DFT results

compound & space group & case & theory & remark & result \\
\hline
YPt2Ge & P63/mmc & neutral Pt-on-Ge antisite, 32-atom cell & r2SCAN & - & density of states within about 0.4 eV of the Fermi level 0.424 states/eV per atom \\
TiCo$_{5}$Al$_{4}$(101) slab & P4/mmm & 8.4 Å thick film & r2SCAN & doubtful & net magnetic moment 0.3 μB/atom \\
HfVS$_{2}$Se$_{2}$ & - & neutral vanadium vacancy in a sheet, 36-atom cell, μ$_{i}$ = μ$_{i}$(pure element) & r2SCAN & doubtful: it includes the strain energy of another functional's geometry & formation energy 5.0 eV \\
Ca$_{2}$PbBr$_{6}$(10-10) slab & P-31m & 12.6 Å thick film & PBEsol & - & surface energy 0.3 J/m2 \\
VW4Si10 & Fmmm & (010) surface, 7.8 Å film & PBEsol & - & work function 4.5 eV \\
Mg$_{2}$HfZr$_{3}$N$_{6}$(010) slab & C2/m & 14.3 Å thick film & vdW-DF3-opt2 & doubtful: it includes the strain energy of another functional's geometry & surface energy 2.6 J/m2 \\
In$_{3}$Al$_{4}$As$_{7}$ & Cm & neutral arsenic vacancy (site 4 of 7), 42-atom cell, μ$_{i}$ = μ$_{i}$(pure element) & PET-OMat-S+D3(BJ) (machine-learned potential) & - & formation energy 3.3 eV \\
ScCu$_{2}$InO$_{4}$ & C2/m & titanium substitutional on scandium, 1/4 substitution & r2SCAN & - & calculated widest gap near the Fermi level 1.368 eV; calculated gap between filled and empty levels 0.000 eV \\
PtPd$_{4}$Bi(010) slab & C2/m & 8.5 Å thick film & HSE06 & - & density of states within about 0.2 eV of the Fermi level 0.433 states/eV per atom \\
Cu$_{3}$TeS$_{3}$F & R3m & neutral copper-on-sulfur antisite, 32-atom supercell & LDA & - & calculated gap between filled and empty levels 0.000 eV \\
Mn$_{5}$B$_{2}$Ge & Fmmm & oxygen substitutional on boron, 1/8 substitution & PBEsol & - & density of states within about 0.4 eV of the Fermi level 0.929 states/eV per atom; spin polarisation near the Fermi level 19.49 %; net spin moment of the cell 30.28 μB; largest spin moment on one atom 2.058 μB \\
YRu2CP & Cmcm & (100) surface, 7.5 Å film & optB88-vdW & - & density of states within about 0.2 eV of the Fermi level 0.714 states/eV per atom \\
AlAsSiS & - & freestanding sheet & PBEsol & doubtful & electron affinity 4.0 eV \\
Ti$_{3}$TaNb$_{2}$GeSi$_{2}$ & Amm2 & - & vdW-DF2 & - & calculated band gap 0.0 eV \\
Co$_{2}$NiAg(110) slab & P4mm & 3.7 Å thick film & r2SCAN & - & work function 4.6 eV \\
NbWSe$_{3}$Te & P3m1 & antimony substitutional on tellurium (site 2 of 2), 1/6 substitution & r2SCAN & doubtful: it includes the strain energy of another functional's geometry & substitution energy 1.3 eV \\
Na$_{3}$LiH$_{4}$Se$_{4}$ & P2 & - & PBEsol & - & density 2.434 g/cm³; mean distance to the nearest neighbour 1.933 Å; lattice constant a 6.163 Å; lattice constant b 6.075 Å; lattice constant c 7.266 Å; β of the conventional cell 96.91 ° \\
Y$_{2}$ZnSn & P2$_{1}$/m & - & r2SCAN & - & lattice constant a 5.999 Å; lattice constant b 4.227 Å; lattice constant c 8.601 Å; density 5.818 g/cm³; mean distance to the nearest neighbour 2.917 Å; β of the conventional cell 108.7 ° \\
V2Sn3S10 & C2/m & sheet, 2 layers & HSE06+D3(BJ) & doubtful: the cells may be in different spin or electronic states, so their differences needn't come from the stated change & calculated band gap 0.5 eV \\
YZr$_{2}$Ga(110) slab & Cmcm & 4.2 Å thick film & LDA & doubtful: it includes the strain energy of another functional's geometry & surface energy 1.7 J/m2 \\
Sr$_{2}$CdO$_{3}$ & P-3m1 & - & optB86b-vdW & - & calculated smallest direct gap 2.434 eV \\
GeO & Imm2 & freestanding sheet, 4 monolayers & rVV10 & - & cleavage energy 0.2 J/m2 \\
MgBrAt & C2/m & - & rVV10 & - & volume 33 Å³/atom \\
TaPt$_{2}$S$_{3}$Se$_{3}$ & Cm & - & HSE06+D3(BJ) & - & calculated band gap 0.0 eV \\